When Ag at the (11-22)[1-100] symmetric tilt grain boundary in hcp Ru (most stable site, one solute atom per 0.95 nm²) is calculated with DFT (r2SCAN), the shortest Ag-Ru distance from the solute is 2.67 Å, the Q_Bader(Ag solute) is -0.11 e and the Voronoi volume of the Ag solute is 15.0 Å3.